With DFT (r2SCAN), we obtain for PdHf2O5 in P21/c, no. 14 a calculated density of 9.62 g/cm³, a formation energy with respect to competing phases of 85 meV/atom and a cohesive energy E_c of 6.79 eV per atom.
With DFT (r2SCAN), we obtain for AuSbF2 in Cmcm, no. 63 a calculated density of 7.16 g/cm³, a formation energy with respect to competing phases of 205 meV/atom and a cohesive energy E_c of 3.39 eV per atom.
With DFT (r2SCAN), we obtain for TlCuFe2Se2S2 in I-4m2, no. 119 a calculated density of 5.67 g/cm³ and a cohesive energy E_c of 3.73 eV per atom.
Calculations on Nb5Te8 in P2/m with r2SCAN+rVV10 yield a calculated density of 7.43 g/cm³, a cohesive energy E_c of 4.67 eV per atom and a DOS at the Fermi level of 0.426 per eV per atom.
Calculations on Cu3SnTe4 in I-42m (no spin) with r2SCAN+rVV10 yield a calculated density of 6.27 g/cm³, a cohesive energy E_c of 3.39 eV per atom and a DOS at the Fermi level of 0.392 per eV per atom.
Calculations on HfNb2O7 in C2/c, no. 15 with r2SCAN+rVV10 yield a calculated density of 6.52 g/cm³ and a cohesive energy E_c of 7.21 eV per atom.
Calculations on Sr2NiPd6 in R-3m, no. 166 with DFT (r2SCAN) yield a calculated density of 8.59 g/cm³, a formation energy with respect to competing phases of 105 meV/atom, a cohesive energy E_c of 4.02 eV per atom and a DOS at the Fermi level of 0.45 per eV per atom.
With DFT (r2SCAN), we obtain for NaMo4O6 in P4/mbm, no. 127 (NM calculation) a calculated density of 6.43 g/cm³, a cohesive energy E_c of 5.57 eV per atom and a DOS at the Fermi level of 0.307 per eV per atom.
Calculations on Li5V3O6F2 in Pmma with r2SCAN+U yield a calculated density of 3.79 g/cm³ and a formation energy with respect to competing phases of 45 meV/atom.
Calculations on TaCo3CuAs4 in P4/nmm with r2SCAN+rVV10 yield a calculated density of 9.22 g/cm³, a formation energy with respect to competing phases of 326 meV/atom, a cohesive energy E_c of 4.40 eV per atom and a DOS at the Fermi level of 0.49 per eV per atom.
With DFT (r2SCAN), we obtain for Cu2RuO5 in P-1 a calculated density of 6.30 g/cm³, a cohesive energy E_c of 4.35 eV per atom and a DOS at the Fermi level of 0.372 per eV per atom.
Calculations on Ca2CuTaO6 in P21/c, no. 14 with DFT (r2SCAN) yield a calculated density of 6.11 g/cm³, a formation energy with respect to competing phases of 57 meV/atom and a cohesive energy E_c of 5.94 eV per atom.
Calculations on beta-strontium dibromide in Fm-3m, no. 225 with DFT (r2SCAN) yield a calculated density of 4.05 g/cm³, a formation energy with respect to competing phases of 11 meV/atom and a cohesive energy E_c of 3.89 eV per atom. In the lab, SrBr2 (P4/n) shows a density of 4.22 g/cm³ (288 to 298 K) and a cohesive energy of 3.83 eV per atom (heats of formation).
Calculations on Nb5Pd in Cmmm, no. 65 with DFT (r2SCAN) yield a calculated density of 9.07 g/cm³, a formation energy with respect to competing phases of 35 meV/atom, a cohesive energy E_c of 6.14 eV per atom and a DOS at the Fermi level of 0.79 per eV per atom.
With DFT (r2SCAN), we obtain for Sr2ZnO2(SO4) in Pca21 a calculated density of 4.22 g/cm³ and a cohesive energy E_c of 4.87 eV per atom.
Calculations on TaMnAl in Cmcm, no. 63 with DFT (r2SCAN) yield a calculated density of 9.71 g/cm³, a formation energy with respect to competing phases of -35 meV/atom, a cohesive energy E_c of 5.23 eV per atom and a DOS at the Fermi level of 0.33 per eV per atom.
With DFT (r2SCAN), we obtain for Mg3ScAlN4 in P21/c, no. 14 a calculated density of 3.18 g/cm³, a formation energy with respect to competing phases of 16 meV/atom and a cohesive energy E_c of 4.89 eV per atom.
With DFT (r2SCAN), we obtain for Ag2AlBO4 in P-42m a calculated density of 6.10 g/cm³, a formation energy with respect to competing phases of 149 meV/atom and a cohesive energy E_c of 5.15 eV per atom.
With DFT (r2SCAN), we obtain for GaGeSi2N5 in Cm a calculated density of 4.31 g/cm³ and a cohesive energy E_c of 5.15 eV per atom.
With r2SCAN+rVV10, we obtain for BrF in P212121 a calculated density of 3.75 g/cm³, a formation energy with respect to competing phases of 36 meV/atom and a cohesive energy E_c of 1.79 eV per atom.
Calculations on HfFeSi3 in Immm with DFT (r2SCAN) yield a calculated density of 7.37 g/cm³, a formation energy with respect to competing phases of 131 meV/atom, a cohesive energy E_c of 5.39 eV per atom and a DOS at the Fermi level of 0.21 per eV per atom.
Calculations on Co2Sb2O5 in P-1, no. 2 with r2SCAN+U+rVV10 yield a calculated density of 5.31 g/cm³ and a formation energy with respect to competing phases of 26 meV/atom.
With r2SCAN+rVV10, we obtain for Ba3La2Sb4 in P21/c, no. 14 a calculated density of 5.75 g/cm³, a formation energy with respect to competing phases of 28 meV/atom and a cohesive energy E_c of 4.32 eV per atom.
With DFT (r2SCAN), we obtain for CrWN2 in Cmcm, no. 63 a calculated density of 10.76 g/cm³, a formation energy with respect to competing phases of 53 meV/atom and a cohesive energy E_c of 5.88 eV per atom.
With DFT (r2SCAN), we obtain for HfV6Rh in P4/nmm, no. 129 a calculated density of 8.40 g/cm³, a formation energy with respect to competing phases of 45 meV/atom, a cohesive energy E_c of 5.18 eV per atom and a DOS at the Fermi level of 1.15 per eV per atom.
Calculations on CrAu7Bi in P4mm with DFT (r2SCAN) yield a calculated density of 15.01 g/cm³, a formation energy with respect to competing phases of 103 meV/atom, a cohesive energy E_c of 3.25 eV per atom and a DOS at the Fermi level of 0.34 per eV per atom.
Calculations on ScIn5O4 in P-3m1, no. 164 with DFT (r2SCAN) yield a calculated density of 6.37 g/cm³, a formation energy with respect to competing phases of 58 meV/atom, a cohesive energy E_c of 4.42 eV per atom and a DOS at the Fermi level of 0.15 per eV per atom.
Calculations on La3Rh2Pt in Cmcm, no. 63 with DFT (r2SCAN) yield a calculated density of 9.35 g/cm³, a formation energy with respect to competing phases of 15 meV/atom, a cohesive energy E_c of 5.68 eV per atom and a DOS at the Fermi level of 0.42 per eV per atom.
With DFT (r2SCAN), we obtain for BaVC in Cm, no. 8 a calculated density of 4.13 g/cm³, a formation energy with respect to competing phases of 77 meV/atom, a cohesive energy E_c of 5.11 eV per atom and a DOS at the Fermi level of 0.49 per eV per atom.
With DFT (r2SCAN), we obtain for ScAl2N3 in Imm2 a calculated density of 3.59 g/cm³, a formation energy with respect to competing phases of 50 meV/atom and a cohesive energy E_c of 6.03 eV per atom.
With r2SCAN+rVV10, we obtain for ScTi3Sb4 in P-3m1 a calculated density of 6.20 g/cm³, a formation energy with respect to competing phases of 2 meV/atom, a cohesive energy E_c of 4.48 eV per atom and a DOS at the Fermi level of 0.61 per eV per atom.
With r2SCAN+rVV10, we obtain for RuWO4N in C2/m a calculated density of 7.23 g/cm³, a formation energy with respect to competing phases of 85 meV/atom and a cohesive energy E_c of 5.99 eV per atom.